First-principles data

Calculations on a B1 Ga1 Sb2(11-20) slab [P3m1, no. 156] (6.0 Å thin film) with GGA-PBEsol yield a mean nearest-neighbour (NN) spacing of 2.227 Å, a film thickness measured between the outermost atomic centers of 4.622 Å and a minimum nearest-neighbour distance of 1.693 Å.